In3AlP3As (#156) was studied in DFT-r2SCAN, where its mass per unit volume equals 4.481 g/cm³, its mean distance to the closest neighbouring atom equals 2.496 angstrom, its cell parameter a equals 4.120 angstrom, its lattice parameter c equals 13.59 angstrom and its average nearest-neighbor distance at the 4-coordinate Al site equals 2.450 angstrom.

Within DFT-r2SCAN, lead tin oxide (PbSnO3) (#148) is found to have a mass per unit volume of 7.229 g/cm³, a mean distance to the closest neighbouring atom of 2.112 angstrom and a cell parameter a of 5.448 angstrom. Experimentally, PbSnO3 (phase not stated) has a density of 8.1 g/cm³.

Within DFT-PBEsol, AgBSi4N4 (#215) is found to have a mass per unit volume of 1.711 g/cm³, a mean distance to the closest neighbouring atom of 1.666 angstrom, a cell parameter a of 6.532 angstrom and an average distance from the Si site to its first coordination shell of 1.572 angstrom.

barium strontium zirconium oxide (BaSrZr2O6) (#160) was studied in DFT-PBEsol, where its mass per unit volume equals 5.810 g/cm³, its mean distance to the closest neighbouring atom equals 2.201 angstrom, its cell parameter a equals 5.873 angstrom, its lattice parameter c equals 14.45 angstrom and its average nearest-neighbor distance at the 6-coordinate Zr site equals 2.081 angstrom.